[DFT (r2SCAN)] amorphous form of InGaZnO₄, O atom (bonded to 3 In and 1 Zn; 2.80 Å from the defect) at an O vacancy holding two H (charge +2; as one H on metal and a hydroxyl; the missing O was bonded to 3 In and 1 Ga; nearest metals In at 2.1 Å, In at 2.2 Å, Ga at 2.3 Å, In at 2.4 Å and Ga at 3.4 Å) (remark: not checked against measurements; a learned potential made the glass; without the cell's charged background, about 0.2 eV higher per unit of positive charge; with the core hole its sign may differ): initial-state O 1s binding-energy shift (relative to its element's mean in the defect-free film) = 0.43 eV, initial-state O 1s binding-energy shift (relative to the same atom without the defect) = 0.30 eV